crystal, symmetry, functional, occupation n_4d per Ag atom, band center ε_4d − E_VBM of occupied Ag states [eV], occupation n_5s per Sb atom, band center ε_5s − E_VBM of occupied Sb states [eV], occupation n_5p per Sb atom, occupation n_3p per Cl atom
NaAg2SbCl8, "P-1, No. 2", r2SCAN+rVV10, 9.8, -1.86, 1.4, -11.06, 2.2, 5.5